First-principles data

The band of the O-H stretch of OH bonded to Al (2 modes per cell) at the reacting site before the step Al-O-H* + HfCl4 → Al-O-HfCl3* + HCl (earlier: AlMe3 monomer binds at O-H and loses Me as CH4, then H2O replaces the grafted group's Me with OH, releasing CH4 (twice)) on α-cristobalite SiO2(101) with 4.9 single silanols per nm² (1.6 nm² cell) was studied in PBEsol (remark: not checked against measurements; rough, from few k-points), where its infrared band strength per cell, summed over the two in-plane axes equals 66 km/mol.
Within PBEsol, the band of the Ge-O stretch of O bonded to Ge and Mo (mixed with the Mo-O stretch of O bonded to Ge and Mo; one mode per cell) at the reacting site after the step O-H* + MoO2Cl2 → O-MoO2Cl* + HCl on OH/H-terminated Ge(100)-(2×1) (one of each per dimer, all OH on the same side of the dimer row) (1.3 nm² surface cell) (remark: not checked against measurements; the product may have lower forms) is found to have an absolute IR intensity A per cell (E-field perpendicular to the surface) of 0.6 km/mol.
Within rev-vdW-DF2, the band of the symmetric Ru-N stretch of N bonded to two C and two Ru (mixed with the motion of the slab's own bonds; skeletal bend at N bonded to two C and two Ru; one mode per cell) at the reacting site after the step Ti(NMe2)4 → Ti(NMe2)3* + NMe2* on p(2×2)-O on Ru(0001) at a quarter monolayer in hcp hollows (1.0 nm² surface cell) (remark: not checked against measurements; the product may have lower forms) is found to have an absolute IR intensity A per cell (E-field perpendicular to the surface) of 0.4 km/mol.
The band of the bend of OH bonded to two Hf (mixed with the Si-O stretch of O bonded to Hf and Si; the higher in wavenumber of 2 such; one mode per cell) at the reacting site after the step O-H* + SiMe3Cl → O-SiMe3* + HCl on hydroxylated m-HfO2(-111) with 2.3 terminal and 2.3 bridging OH groups per nm² (1.3 nm² surface cell) was studied in rev-vdW-DF2 (remark: not checked against measurements; the product may have lower forms), where its absolute IR intensity A per cell (E-field perpendicular to the surface) equals 45 km/mol.